{"formula": "IrCoSi2", "sg": "P2_1", "xc": "DFT (PBEsol)", "average distance from the Si site to its 13 nearest neighbors [Å]": 2.629}